{"compound": "alpha-BaSn(PO4)2", "method": "r²SCAN", "theoretical least direct gap [eV]": 4.92, "expt.": "optical gap 3.65 eV (UV absorption edge, UV-Vis absorption)"}